DFT results

Formula & Symmetry & System & Theory & Remark & Result \\
\hline
CCC(CH$_{3}$)CO adsorbed on the Ru(10-15) surface & - & - & r2SCAN+rVV10//rev-vdW-DF2 & the same calculation in rev-vdW-DF2 missed its lab check & formation energy (gas-phase references: CH$_{4}$, H$_{2}$O, H$_{2}$) 4.79 eV \\
beta-silicon nitride & - & Si self-interstitial, net spin moment: 1 μB for charge +3, 0 μB for charge +2, metastable defect configuration for charge +2 & DD-r2SCAN & - & generalised configuration coordinate offset ΔQ between the +3 and +2 charge states 1.89 amu^½ Å; maximum atomic displacement between charge states +3 and +2 0.27 angstrom \\
amorphous In-Ga-Zn oxide (In:Ga:Zn = 3:1:1) & - & O atom (bonded to 4 In; 3.68 Å from the defect) at interstitial H (charge -1; as a hydroxyl; nearest metals In at 2.7 Å, In at 2.7 Å, In at 2.9 Å, In at 3.0 Å and Ga at 3.0 Å) & LAK on r2SCAN geometries & such values missed their lab check; a learned potential made the glass; metals trap two of the electrons, and in HSE06 such forms are almost never as stable as charge +1 & C_Q(¹⁷O) 2.04 MHz \\
CH$_{2}$CH adsorbate on the Si termination of TiSi(210) (axis convention b < c < a) & - & - & rev-vdW-DF2 & - & total net Bader charge summed over the adsorbate atoms -1.21 e; change in work function due to adsorption of one adsorbate per 0.97 nm² -0.12 eV; ω$_{max}$ of the adsorbate (harmonic) 3088 cm^-1 \\
water-induced Si–Si bond scission in the Si(SiH$_{3}$)$_{2}$(OH)-SiH$_{3}$ cluster model of silicon in aqueous solution & - & direct mechanism in pure water, no adduct, 2 extra explicit H2O & PBE0-D3(BJ)/SMD//B3LYP-D4 & this method missed its lab check; the change with temperature is unreliable & log10(k$_{Eyring}$/s⁻¹) per bond at 80 °C in pure water -6.2; log10(k$_{Eyring}$/s⁻¹) per bond at 160 °C in pure water -4.4 \\
[Co(C$_{4}$H$_{2}$O$_{4}$)(H$_{2}$O)$_{5}$](aq) & - & octahedral, quartet, ligand bound by 1 carboxyl O; ligand, in any protonation state: maleate & ωB97M-V/SMD//B3LYP-D4 with 12 explicit outer waters & - & total charge on the outer waters from IAO population analysis 0.04 e \\
ditungsten carbide & P-31m & interstitial Ru diffusion & DFT-r2SCAN & not checked against measurements & activation energy for migration within the (001) plane 0.77 eV; migration energy for three-dimensional diffusion 1.71 eV; transition-state solution energy of Ru, highest saddle, vs. elemental bulk Ru 5.81 eV \\
AlTiN$_{2}$ & I4$_{1}$/amd & Si substitutional on N, ordered alloy & DFT-r2SCAN & - & QTAIM atomic charge q(Si) -1.92 e; local magnetic moment on Si 0.0 μ_B; defect relaxation volume 15.5 Å³; minimum Si-Al distance 2.21 angstrom; minimum Si-Ti distance 2.22 angstrom \\
bare monoclinic HfO2(001) & - & C atom (in C3H9Si; bonded to 3 H and Si; one of 3 alike) of reacted SiMe3Cl (split into C3H9Si (on O) and Cl (on Hf)), coverage 0.95 per nm² & HSE06 ΔSCF on r2SCAN+rVV10 geometries & its lab check passed, but had no case like this; the surface is metastable, as it has a lower form; other products may be lower & C 1s core ionization energy (relative to the vacuum level of the surface with no adsorbate, calibrated using one experimental peak) 289.35 eV \\
low quartz (silica) & - & B substitutional on Si, charge -1, C2 symmetry, local vibrational mode: the highest of 2, in a phonon gap & DFT-r2SCAN & its lab check passed, but had no case like this; may lie within the host's longitudinal optical band & vibrational frequency in the harmonic approximation 905 cm^-1; harmonic local-mode frequency with boron-10 substituted for the defect's boron-11 atom 934 cm^-1 \\
rhodium silicide & Pnma & Si_Rh–V_Rh defect complex & RPBE & the same calculation in r2SCAN missed its lab check on diffusion in compounds & effective formation energy at 300 °C and exact stoichiometry 4.18 eV \\
Al$_{3}$Os$_{2}$ & I4/mmm & substitutional O (O_Al) in the off-centre configuration, Al 4e site & DFT-r2SCAN & - & point-defect relaxation volume from a 245-site supercell calculation -2.0 Å³; distance from the point-defect atom to the closest aluminum atom 1.87 angstrom; off-center displacement of the O defect atom 1.42 angstrom; Bader charge of the O defect atom -1.57 e \\